{"formula": "alpha-quartz silica", "case": "(Mg_Si–Cu_i) defect complex, charge +2, spin 3/2, about C1 symmetry, nucleus: O with 1 Si at 1.63 Å, 1 Cu at 1.85 Å and 1 Mg at 1.92 Å, 3.13 Å from the atom with the most spin", "xc": "r2SCAN on HSE06 geometries", "remark": "in a test radical the isotropic part was over 25% off the all-electron value", "isotropic hyperfine interaction with the oxygen-17 nucleus [MHz]": -11.8, "anisotropic ¹⁷O hyperfine coupling constant b (A∥ = a + 2b) [MHz]": -5.62}
{"formula": "4H-silicon carbide", "case": "(Mg_Si–O_C) defect complex, 4H polytype, charge -1, spin 1/2, on the hexagonal site of C and the quasi-cubic site of Si, about Cs symmetry, nucleus: O with 2 Si at 1.75 Å and 1 Mg at 2.05 Å, part of the defect, 2.59 Å from the atom with the most spin", "xc": "hybrid DFT (HSE06)", "isotropic hyperfine interaction with the oxygen-17 nucleus [MHz]": -52.7, "anisotropic ¹⁷O hyperfine coupling constant b (A∥ = a + 2b) [MHz]": -3.01, "eQV_zz/h at the ¹⁷O nucleus [MHz]": -4.82, "electric field gradient asymmetry parameter": 0.62, "atomic spin population (Voronoi partitioning) [electrons]": 0.032, "net s-electron spin within the atom's projector augmented-wave sphere [electrons]": 0.006}
{"formula": "HfZrO4", "sg": "Pc", "case": "Ti on Hf's site next to interstitial H, polar orthorhombic phase, Hf and Zr in alternate (001) planes, charge -3, spin 1, about C1 symmetry, nucleus: O with 2 Zr at 2.05 to 2.33 Å, 1 H at 2.15 Å, 1 Hf at 2.17 Å and 1 Ti at 2.26 Å, 2.26 Å from the atom with the most spin", "xc": "hybrid DFT (HSE06)", "isotropic hyperfine interaction with the oxygen-17 nucleus [MHz]": 1.88, "anisotropic ¹⁷O hyperfine coupling constant b (A∥ = a + 2b) [MHz]": -0.45, "eQV_zz/h at the ¹⁷O nucleus [MHz]": 0.65, "electric field gradient asymmetry parameter": 0.41, "atomic spin population (Voronoi partitioning) [electrons]": 0.027, "net s-electron spin within the atom's projector augmented-wave sphere [electrons]": -0.001}
{"formula": "monoclinic zirconia", "case": "Ag_Zr, charge +2, spin 1/2, about C1 symmetry, nucleus: O with 1 Ag at 2.10 Å and 3 Zr at 2.24 to 2.57 Å, 2.57 Å from the atom with the most spin", "xc": "DD-PBE0 on HSE06 geometries", "remark": "a lower, rearranged state exists", "isotropic hyperfine interaction with the oxygen-17 nucleus [MHz]": -13.0, "anisotropic ¹⁷O hyperfine coupling constant b (A∥ = a + 2b) [MHz]": -11.0, "eQV_zz/h at the ¹⁷O nucleus [MHz]": -7.79, "atomic spin population (Voronoi partitioning) [electrons]": 0.077}
{"formula": "cubic Y2O3", "sg": "Ia-3", "case": "Zn on Y's site, charge +1, spin 1, on the Y site with 6 O at a mean 2.28 Å, about C2 symmetry, nucleus: O with 3 Y at 2.26 to 2.36 Å, with the most spin, mean of 2 alike", "xc": "r2SCAN on HSE06 geometries", "remark": "a lower, rearranged state exists; in a test radical the isotropic part was over 25% off the all-electron value", "isotropic hyperfine interaction with the oxygen-17 nucleus [MHz]": -42.1, "anisotropic ¹⁷O hyperfine coupling constant b (A∥ = a + 2b) [MHz]": -54.6}
{"formula": "monoclinic hafnium oxide", "case": "(Ba_Hf–F_i) defect complex, charge 0, spin 1/2, about C1 symmetry, nucleus: O with 1 O at 1.45 Å, 2 Hf at 2.09 to 2.77 Å and 1 Ba at 2.70 Å, part of the defect, 4.78 Å from the atom with the most spin", "xc": "r2SCAN on HSE06 geometries", "remark": "a lower, rearranged state exists; in a test radical the isotropic part was over 25% off the all-electron value", "isotropic hyperfine interaction with the oxygen-17 nucleus [MHz]": -1.37, "anisotropic ¹⁷O hyperfine coupling constant b (A∥ = a + 2b) [MHz]": -1.59}
{"formula": "anatase TiO2", "sg": "I41/amd", "case": "Cr on Ti's site, charge 0, spin 1, about C2v symmetry, nucleus: O with 2 Ti at 1.88 to 1.89 Å and 1 Cr at 2.06 Å, 2.06 Å from the atom with the most spin", "xc": "hybrid DFT (HSE06)", "isotropic hyperfine interaction with the oxygen-17 nucleus [MHz]": 0.37, "anisotropic ¹⁷O hyperfine coupling constant b (A∥ = a + 2b) [MHz]": -1.91, "eQV_zz/h at the ¹⁷O nucleus [MHz]": 1.95, "electric field gradient asymmetry parameter": 0.04, "atomic spin population (Voronoi partitioning) [electrons]": 0.006, "net p-electron spin within the atom's projector augmented-wave sphere [electrons]": -0.002}
{"formula": "alpha-alumina", "sg": "R-3c", "case": "(Ca_Al–Cu_i) defect complex, charge -1, spin 1/2, about C3 symmetry, nucleus: O with 3 Al at 1.79 to 1.88 Å and 1 Cu at 2.10 Å, 2.46 Å from the atom with the most spin, mean of 3 alike", "xc": "PBEsol on HSE06 geometries", "remark": "this charge is never the stable one", "isotropic hyperfine interaction with the oxygen-17 nucleus [MHz]": -151, "anisotropic ¹⁷O hyperfine coupling constant b (A∥ = a + 2b) [MHz]": -12.2, "atomic spin population (Voronoi partitioning) [electrons]": 0.091}
{"formula": "β-gallium oxide", "sg": "C2/m", "case": "Nb_Ga, charge +1, spin 1/2, on the Ga site with 6 O at a mean 2.00 Å, about Cs symmetry, nucleus: O with 3 Ga at 1.88 to 2.08 Å and 1 Nb at 2.14 Å, 2.14 Å from the atom with the most spin, mean of 2 alike", "xc": "hybrid DFT (HSE06)", "isotropic hyperfine interaction with the oxygen-17 nucleus [MHz]": 0.23, "anisotropic ¹⁷O hyperfine coupling constant b (A∥ = a + 2b) [MHz]": -2.50, "eQV_zz/h at the ¹⁷O nucleus [MHz]": -2.53, "electric field gradient asymmetry parameter": 0.61, "atomic spin population (Voronoi partitioning) [electrons]": 0.033, "net p-electron spin within the atom's projector augmented-wave sphere [electrons]": 0.003}
{"formula": "zinc oxide", "case": "(Ga_Zn–N_O) defect complex, charge +1, spin 1/2, about Cs symmetry, nucleus: O with 4 Zn at 1.93 to 2.00 Å, 3.31 Å from the atom with the most spin, mean of 2 alike", "xc": "hybrid DFT (HSE06)", "isotropic hyperfine interaction with the oxygen-17 nucleus [MHz]": -1.38, "anisotropic ¹⁷O hyperfine coupling constant b (A∥ = a + 2b) [MHz]": -3.75, "eQV_zz/h at the ¹⁷O nucleus [MHz]": -0.59, "electric field gradient asymmetry parameter": 0.22, "atomic spin population (Voronoi partitioning) [electrons]": 0.019, "net p-electron spin within the atom's projector augmented-wave sphere [electrons]": 0.018}
{"formula": "A-type lanthanum oxide", "case": "(Sr_La–H_i) defect complex, charge -1, spin 1/2, about Cs symmetry, nucleus: O with 3 La at 2.32 to 2.41 Å, 1 Sr at 2.44 Å and 1 H at 2.47 Å, 2.47 Å from the atom with the most spin, mean of 2 alike", "xc": "r2SCAN on HSE06 geometries", "remark": "this charge is never the stable one; in a test radical the isotropic part was over 25% off the all-electron value", "isotropic hyperfine interaction with the oxygen-17 nucleus [MHz]": -15.7, "anisotropic ¹⁷O hyperfine coupling constant b (A∥ = a + 2b) [MHz]": -11.2}
{"formula": "bixbyite indium oxide", "sg": "Ia-3", "case": "(Al_In–N_O) defect complex, charge 0, spin 1/2, on the In site with 6 O at a mean 2.18 Å, about C1 symmetry, nucleus: O with 4 In at 2.16 to 2.21 Å, 2.86 Å from the atom with the most spin", "xc": "DD-PBE0 on HSE06 geometries", "isotropic hyperfine interaction with the oxygen-17 nucleus [MHz]": -9.70, "anisotropic ¹⁷O hyperfine coupling constant b (A∥ = a + 2b) [MHz]": -5.85, "eQV_zz/h at the ¹⁷O nucleus [MHz]": 1.03, "atomic spin population (Voronoi partitioning) [electrons]": 0.032}
{"formula": "rutile tin dioxide", "sg": "P42/mnm", "case": "Ni_Sn, charge -2, spin 1, about D2h symmetry, nucleus: O with 2 Sn at 2.01 Å and 1 Ni at 2.08 Å, 2.08 Å from the atom with the most spin, mean of 2 alike", "xc": "hybrid DFT (HSE06)", "isotropic hyperfine interaction with the oxygen-17 nucleus [MHz]": -27.5, "anisotropic ¹⁷O hyperfine coupling constant b (A∥ = a + 2b) [MHz]": -2.96, "eQV_zz/h at the ¹⁷O nucleus [MHz]": 6.50, "electric field gradient asymmetry parameter": 0.48, "atomic spin population (Voronoi partitioning) [electrons]": 0.027, "net s-electron spin within the atom's projector augmented-wave sphere [electrons]": 0.006}
{"formula": "zircon-type hafnium silicate", "case": "(La_Hf–V_O) defect complex, charge -2, spin 1/2, about Cs symmetry, nucleus: O with 1 Si at 1.62 Å, 1 Hf at 2.08 Å and 1 La at 2.48 Å, 5.16 Å from the atom with the most spin, mean of 2 alike", "xc": "hybrid DFT (HSE06)", "isotropic hyperfine interaction with the oxygen-17 nucleus [MHz]": -9.07, "anisotropic ¹⁷O hyperfine coupling constant b (A∥ = a + 2b) [MHz]": -2.12, "eQV_zz/h at the ¹⁷O nucleus [MHz]": -3.97, "electric field gradient asymmetry parameter": 0.08, "atomic spin population (Voronoi partitioning) [electrons]": 0.027, "net s-electron spin within the atom's projector augmented-wave sphere [electrons]": 0.001}
{"formula": "tetragonal germanium dioxide", "case": "(As_Ge–V_Ge) defect complex, charge -2, spin 1/2, about C1 symmetry, nucleus: O with 3 Ge at 1.87 to 1.91 Å, 2.67 Å from the atom with the most spin", "xc": "r2SCAN on HSE06 geometries", "remark": "in a test radical the isotropic part was over 25% off the all-electron value", "isotropic hyperfine interaction with the oxygen-17 nucleus [MHz]": -3.00, "anisotropic ¹⁷O hyperfine coupling constant b (A∥ = a + 2b) [MHz]": -4.25}
{"formula": "magnesium oxide", "case": "(Na_Mg–V_Mg) defect complex, charge +1, spin 2, about C2v symmetry, nucleus: O with 5 Mg at 2.12 to 2.23 Å, 2.91 Å from the atom with the most spin, mean of 2 alike", "xc": "hybrid DFT (HSE06)", "isotropic hyperfine interaction with the oxygen-17 nucleus [MHz]": -11.2, "anisotropic ¹⁷O hyperfine coupling constant b (A∥ = a + 2b) [MHz]": -28.0, "eQV_zz/h at the ¹⁷O nucleus [MHz]": -14.1, "electric field gradient asymmetry parameter": 0.03, "atomic spin population (Voronoi partitioning) [electrons]": 0.758, "net s-electron spin within the atom's projector augmented-wave sphere [electrons]": 0.011}
{"formula": "ZrSiO4", "sg": "I41/amd", "case": "La on Zr's site, charge 0, spin 1/2, about C1 symmetry, nucleus: O with 1 Si at 1.65 Å and 1 Zr at 2.11 Å, with the most spin", "xc": "hybrid DFT (HSE06)", "remark": "the defect's images may have set the spin's place", "isotropic hyperfine interaction with the oxygen-17 nucleus [MHz]": -56.8, "anisotropic ¹⁷O hyperfine coupling constant b (A∥ = a + 2b) [MHz]": -90.7, "eQV_zz/h at the ¹⁷O nucleus [MHz]": -9.19, "electric field gradient asymmetry parameter": 0.79, "atomic spin population (Voronoi partitioning) [electrons]": 0.555, "net s-electron spin within the atom's projector augmented-wave sphere [electrons]": 0.011}